Formula	Symmetry	System	Method	Theoretical bandgap [eV]	measured
trigonal GaPbO$_3$	P-31m	at the lattice parameters of AlPbO$_3$	DFT (LDA)	0.82	-
monoclinic Sn$_3$Ge$_3$Se$_2$Te$_4$	Cm	pressurized to 3 GPa	DFT-HSE06	0.40	-
indium vanadate-III	-	-	DD-r2SCANH	5.88	-
cubic VFeSb	-	pressurized to 2.5 GPa	DFT-HSE06	1.43	-
rhombohedral Ba$_2$LaTaO$_6$	R-3	-	ωB97X	10.27	-
o-hafnia	Pca2$_1$	pressurized to 2.5 GPa	WC	4.34	HfO2 (amorphous) at ambient pressure: band gap 5.7 eV (electron energy loss spectroscopy)
BaSrCdAs2	Cmc21	-3% biaxial strain in the (001) plane, other dimensions held	DFT (LDA)	0.53	-
LaYTa2O8	P2	-2.4% biaxial strain in the (001) plane	DFT-PBEsol	3.99	-
rhombohedral bismuth(III) telluride (Bi$_2$Te$_3$)	R-3c	-	DFT (LDA)	0.30	Bi2Te3 (tellurobismuthite, R-3m): band gap 0.15 eV
orthorhombic Ca$_3$MgO$_4$	Cmmm	-0.8% [001] uniaxial strain	DFT-r2SCAN	4.45	-
LaY3	P-6m2	-	vdW-DF2	0.00	-
rhombohedral Cs$_3$SbS$_3$	R3m	-	r2SCAN+D4	2.87	-